DFT results

Si-terminated PtSi(011) with subsurface interstitial B (lattice setting b < a < c, 1.3 × 10¹⁴ B atoms/cm², most stable site at depth 2.37–4.73 Å) was studied in RPBE on rescaled rev-vdW-DF2 geometries (remark: the same calculation in rev-vdW-DF2 missed its lab check on pure metals; a host atom moved far off its site; reference state: metastable, as a structure with a displaced host atom lies lower), where its energy relative to adsorbed B equals 0.82 eV.